{"compound": "Ga4Al2PAs5", "space_group": "No. 6", "system": "neutral Al monovacancy (site 2 of 2), supercell size: 24 atoms", "method": "DFT-PBEsol", "mean outward shift of the defect site's first shell of neighbours [Å]": -0.293, "largest shift of a host atom [Å]": 0.407}
{"compound": "Al4PAs3", "space_group": "No. 31", "system": "neutral P on the Al site (site 2 of 4), supercell size: 32 atoms", "method": "DFT-r2SCAN", "mean outward shift of the defect site's first shell of neighbours [Å]": 0.070, "largest shift of a host atom [Å]": 0.085}
{"compound": "Cu3Zn", "space_group": "No. 12", "system": "neutral Cu monovacancy (site 3 of 3), supercell size: 32 atoms", "method": "DFT-r2SCAN", "mean outward shift of the defect site's first shell of neighbours [Å]": -0.026, "largest shift of a host atom [Å]": 0.074}
{"compound": "Zr3TiN4", "space_group": "No. 65", "system": "neutral Zr monovacancy (site 1 of 2), supercell size: 32 atoms", "method": "DFT-r2SCAN", "mean outward shift of the defect site's first shell of neighbours [Å]": 0.094, "largest shift of a host atom [Å]": 0.131}
{"compound": "KLaGeSe4", "space_group": "No. 4", "system": "neutral La monovacancy, supercell size: 28 atoms", "method": "DFT-r2SCAN", "mean outward shift of the defect site's first shell of neighbours [Å]": 0.010, "largest shift of a host atom [Å]": 1.405}
{"compound": "NaFeAlH6", "space_group": "P312", "system": "neutral Al-on-Fe antisite, 72-atom cell", "method": "DFT-r2SCAN", "mean outward shift of the defect site's first shell of neighbours [Å]": 0.118, "largest shift of a host atom [Å]": 0.281}
{"compound": "In2Ga5As5Sb2", "space_group": "No. 8", "system": "neutral Ga monovacancy (site 5 of 5), supercell size: 42 atoms", "method": "DFT-r2SCAN", "mean outward shift of the defect site's first shell of neighbours [Å]": -0.356, "largest shift of a host atom [Å]": 0.376}
{"compound": "NbW3Al2N6", "space_group": "No. 1", "system": "neutral N monovacancy (site 4 of 4), supercell size: 36 atoms", "method": "DFT-r2SCAN", "mean outward shift of the defect site's first shell of neighbours [Å]": 0.069, "largest shift of a host atom [Å]": 0.320}
{"compound": "InGa6As4Sb3", "space_group": "P1", "system": "neutral As vacancy (site 4 of 4), 28-atom cell", "method": "DFT-r2SCAN", "mean outward shift of the defect site's first shell of neighbours [Å]": -0.387, "largest shift of a host atom [Å]": 1.807}
{"compound": "BaLa2FeS5", "space_group": "No. 140", "system": "neutral Ba monovacancy, supercell size: 36 atoms", "method": "DFT-r2SCAN", "mean outward shift of the defect site's first shell of neighbours [Å]": 0.086, "largest shift of a host atom [Å]": 0.107}
{"compound": "Sr2Au3Ga6", "space_group": "No. 157", "system": "neutral Ga monovacancy (4-fold site), supercell size: 33 atoms", "method": "DFT-r2SCAN", "mean outward shift of the defect site's first shell of neighbours [Å]": -0.192, "largest shift of a host atom [Å]": 0.424}
{"compound": "Ba3Al2Sn3", "space_group": "No. 11", "system": "neutral Ba monovacancy (12-fold site), supercell size: 32 atoms", "method": "DFT-r2SCAN", "mean outward shift of the defect site's first shell of neighbours [Å]": -0.024, "largest shift of a host atom [Å]": 0.319}
{"compound": "NbMo3S2Se6", "space_group": "No. 156", "system": "neutral Mo monovacancy (site 3 of 3), supercell size: 36 atoms", "method": "r2SCAN+rVV10", "mean outward shift of the defect site's first shell of neighbours [Å]": 0.094, "largest shift of a host atom [Å]": 0.255}
{"compound": "Ta2WCN2", "space_group": "No. 1", "system": "neutral W monovacancy, supercell size: 36 atoms", "method": "DFT-r2SCAN", "mean outward shift of the defect site's first shell of neighbours [Å]": 0.071, "largest shift of a host atom [Å]": 0.092}
{"compound": "Sr2HfPtO6", "space_group": "No. 12", "system": "neutral Pt on the Sr site, supercell size: 30 atoms", "method": "DFT-HSE06", "mean outward shift of the defect site's first shell of neighbours [Å]": -0.267, "largest shift of a host atom [Å]": 0.324}
{"compound": "Ta2TiPt2Se10", "space_group": "No. 1", "system": "neutral Se monovacancy (site 3 of 10), supercell size: 30 atoms", "method": "r2SCAN+D3(BJ)", "mean outward shift of the defect site's first shell of neighbours [Å]": 0.051, "largest shift of a host atom [Å]": 0.439}
{"compound": "Zr3SSe4Te", "space_group": "No. 156", "system": "neutral Se on the Te site, supercell size: 36 atoms", "method": "r2SCAN+D3(BJ)", "mean outward shift of the defect site's first shell of neighbours [Å]": -0.044, "largest shift of a host atom [Å]": 0.045}
{"compound": "Ba2AuSb", "space_group": "No. 123", "system": "neutral Au monovacancy, supercell size: 32 atoms", "method": "DFT-PBEsol", "mean outward shift of the defect site's first shell of neighbours [Å]": 0.120, "largest shift of a host atom [Å]": 0.133}
{"compound": "Ba2Ga7Sn", "space_group": "No. 115", "system": "neutral Ba monovacancy, supercell size: 30 atoms", "method": "DFT-r2SCAN", "mean outward shift of the defect site's first shell of neighbours [Å]": -0.049, "largest shift of a host atom [Å]": 0.112}
{"compound": "Ca5Bi3O12", "space_group": "P-62m", "system": "neutral Ca-on-Bi antisite, 40-atom cell", "method": "DFT-r2SCAN", "mean outward shift of the defect site's first shell of neighbours [Å]": 0.137, "largest shift of a host atom [Å]": 0.161}
{"compound": "PtPdAl", "space_group": "No. 62", "system": "neutral Al monovacancy, supercell size: 24 atoms", "method": "DFT-r2SCAN", "mean outward shift of the defect site's first shell of neighbours [Å]": -0.017, "largest shift of a host atom [Å]": 0.063}
{"compound": "NbPt7", "space_group": "No. 12", "system": "neutral Nb on the Pt site (next to 3 Nb and 9 Pt), supercell size: 32 atoms", "method": "DFT-r2SCAN", "mean outward shift of the defect site's first shell of neighbours [Å]": -0.008, "largest shift of a host atom [Å]": 0.159}
{"compound": "Ca3Pd7Ag2", "space_group": "No. 12", "system": "neutral Ag monovacancy, supercell size: 36 atoms", "method": "DFT-r2SCAN", "mean outward shift of the defect site's first shell of neighbours [Å]": -0.098, "largest shift of a host atom [Å]": 0.459}
{"compound": "Mg14InSn", "space_group": "No. 123", "system": "neutral Mg monovacancy (site 3 of 5), supercell size: 32 atoms", "method": "DFT-r2SCAN", "mean outward shift of the defect site's first shell of neighbours [Å]": -0.035, "largest shift of a host atom [Å]": 0.074}
{"compound": "La2TiIr4P3", "space_group": "No. 115", "system": "neutral La on the Ir site (site 3 of 3), supercell size: 30 atoms", "method": "DFT-r2SCAN", "mean outward shift of the defect site's first shell of neighbours [Å]": 0.151, "largest shift of a host atom [Å]": 0.450}
{"compound": "Ti2MnFePt2Al2", "space_group": "P-4m2", "system": "neutral Ti-on-Fe antisite, 32-atom cell", "method": "DFT-PBEsol", "remark": "doubtful", "mean outward shift of the defect site's first shell of neighbours [Å]": 0.076, "largest shift of a host atom [Å]": 0.086}
{"compound": "Cu11Sb3", "space_group": "No. 6", "system": "neutral Cu monovacancy (site 4 of 11), supercell size: 28 atoms", "method": "DFT-r2SCAN", "mean outward shift of the defect site's first shell of neighbours [Å]": -0.014, "largest shift of a host atom [Å]": 0.174}
{"compound": "Ti2Ir2In", "space_group": "No. 127", "system": "neutral In on the Ti site, supercell size: 30 atoms", "method": "DFT-r2SCAN", "mean outward shift of the defect site's first shell of neighbours [Å]": 0.034, "largest shift of a host atom [Å]": 0.068}
{"compound": "Cs2PdCuCl6", "space_group": "No. 139", "system": "neutral Cl monovacancy (next to 1 Cu and 1 Pd), supercell size: 30 atoms", "method": "DFT-r2SCAN", "mean outward shift of the defect site's first shell of neighbours [Å]": 0.153, "largest shift of a host atom [Å]": 0.214}
{"compound": "NbNiSn", "space_group": "No. 194", "system": "neutral Ni monovacancy, supercell size: 36 atoms", "method": "DFT-r2SCAN", "mean outward shift of the defect site's first shell of neighbours [Å]": -0.189, "largest shift of a host atom [Å]": 0.238}
{"compound": "GeSi11", "space_group": "No. 42", "system": "neutral Si monovacancy (site 5 of 8), supercell size: 36 atoms", "method": "DFT-r2SCAN", "mean outward shift of the defect site's first shell of neighbours [Å]": -0.091, "largest shift of a host atom [Å]": 0.180}
{"compound": "Fe14AlSi", "space_group": "No. 123", "system": "neutral Fe monovacancy (site 4 of 5), supercell size: 32 atoms", "method": "DFT-r2SCAN", "mean outward shift of the defect site's first shell of neighbours [Å]": -0.104, "largest shift of a host atom [Å]": 0.105}